DFT results

- AgGaSeTe [P3m1]: r2SCAN (remark: doubtful) average DOS within approximately ±0.2 eV of the Fermi level 0.046 states/eV per atom
- PdNiGe2 [P21/m], -2.25% uniaxial strain along [010]: PBE average DOS within approximately ±0.2 eV of the Fermi level 0.353 states/eV per atom
- Bi$_{2}$O$_{3}$ [P4$_{2}$/mcm, #132]: LDA average DOS within approximately ±0.2 eV of the Fermi level 0.086 states/eV per atom
- LaGa$_{2}$ [P6/mmm, #191]: revPBE+D3(BJ) average DOS within approximately ±0.2 eV of the Fermi level 0.496 states/eV per atom, mean carrier speed at the Fermi energy 5.153 10⁵ m/s